Calculated properties

B for Si in plane 3 (site 3, with 4 Si as neighbours) at a contact of amorphous Ti0.50Si0.50 on Si, sample 6 by DFT (r2SCAN) -> V$_{doped}$ − V$_{undoped}$ -10.8 Å3, remaining energy difference once the dopant is removed 0.00021 eV, unsigned residual change in volume following dopant removal 0.15 Å3
substitutional P on Ge site 3 of plane 2, with 2 Ge and 2 Si nearest neighbors, in sample 9 of an amorphous Ti$_{0.50}$(Si,Ge)0.50 contact to Si$_{0.5}$Ge$_{0.5}$ by DFT (r2SCAN) -> V$_{doped}$ − V$_{undoped}$ 6.38 Å3, remaining energy difference once the dopant is removed 0.0032 eV, unsigned residual change in volume following dopant removal 0.26 Å3